Simulation summary

| Compound | Space group | Method | ρ [g/cc] | Cohesive energy Ec [eV atom⁻¹] |
|---|---|---|---|---|
| VTiLa2O6 | P21/c | r²SCAN | 6.39 | 6.88 |